Computed values

crystal & symmetry & functional & result \\
\hline
KNaBeI4 & P21/m & r2SCAN+rVV10 & volume 36 Å³/atom \\
MgMn5FeO12 & P1 & r2SCAN+U+rVV10 & stiffness matrix element C11 330 GPa; stiffness matrix element C12 88.9 GPa; stiffness matrix element C13 27.3 GPa; stiffness matrix element C22 314 GPa; stiffness matrix element C23 25.9 GPa; stiffness matrix element C33 76.7 GPa \\